First-principles data

r²SCAN on r²SCAN+rVV10 geometries predicts that intact adsorbed Ti(NMe2)4 on adsorbate-free Al(111) (surface concentration Γ = 0.91 nm⁻²) (remark: partly dissociated, with a bond stretched by over 18%) has a work function with the adsorbate of 2.82 eV.

r²SCAN on r²SCAN+rVV10 geometries gives intact adsorbed tricarbonyl(1,3-cyclohexadiene)ruthenium on adsorbate-free W(110) (surface concentration Γ = 0.88 nm⁻²) (remark: partly dissociated, with a bond stretched by over 18%) a work function with the adsorbate of 4.32 eV.

r²SCAN on r²SCAN+rVV10 geometries predicts that intact adsorbed CpH on 0.25 ML O(hcp)/Ru(0001)-(2×2) (surface concentration Γ = 0.99 nm⁻²) (remark: a bond of the surface opens) has a work function with the adsorbate of 4.33 eV.

r²SCAN on r²SCAN+rVV10 geometries predicts that intact adsorbed HNMe2 on bare Co(0001) (coverage 1.19 per nm²) has a work function with the adsorbate of 3.80 eV.

r²SCAN on r²SCAN+rVV10 geometries gives intact adsorbed Sb(NMe2)3 on adsorbate-free Cu(111) (surface concentration Γ = 1.14 nm⁻²) a work function with the adsorbate of 3.84 eV.